Ni-Fe compound NiFe, (110)-cut slab, approximately 9 Å thick, {100} in cubic notation, with aluminum replacing the outermost iron
functional: PW91
remark: doubtful
spin polarisation near the Fermi level: -36.33 %

HfNbS4 (hafnium niobium sulfide) (P-3m1), vanadium-on-Nb substitution, site fraction 1/4
functional: PBE+D3(BJ)
spin polarisation near the Fermi level: 20.57 %

MoSi3C4 (P-43m)
functional: GGA-PBE
remark: not the ground state
spin polarisation near the Fermi level: 19.91 %
alloy formation enthalpy from the F-43m parent compounds SiC and MoC: 297.2 meV/atom

L12 Ni3Fe (Pm-3m), (111) surface, 6.1 Å film
functional: DFT-LDA
remark: doubtful
spin polarisation near the Fermi level: -60.37 %

Mn-Fe-Co compound MnFeCo2 (Imm2), (010) surface plane, 8.0 Å thin film
functional: GGA-PBEsol
spin polarisation near the Fermi level: -24.26 %
highest spin moment of any atom: 3.212 μ_B

Hf-Co compound HfCo2 (Fd-3m)
functional: RPBE
remark: doubtful
spin polarisation near the Fermi level: -13.94 %
highest spin moment of any atom: 0.291 μ_B

Heusler TiCo2Sn
functional: GGA-PBE
remark: doubtful: the average over energy may be far from the value at the Fermi level itself, and can even change the other way
spin polarisation near the Fermi level: 21.85 %

Fe-Pd compound FePd3 (Pmmm), (110) surface plane, 6.7 Å thin film
functional: GGA-PBE
remark: doubtful
spin polarisation near the Fermi level: -47.33 %